Computed values

nitrided SiO2 on the (0001) and (000-1) faces of 4H-SiC, Si atom (bonded to 1 H at 1.74 Å and 4 C at 1.90 to 1.98 Å; bonded to the added H; 3.2 Å into the 4H-SiC from the interface at the Si face (0001) of 4H-SiC) at interstitial H (charge -1; 2.5 Å into the 4H-SiC from the interface at the Si face (0001) of 4H-SiC) in a stack by r2SCAN ΔSCF on HSE06 geometries (remark: atoms' shifts narrowly missed their lab check; one small model of the interface; the frozen core made Si's shifts 12% too large in test molecules) → core-level Si 2p binding-energy shift (relative to the same atom without the defect) -0.58 eV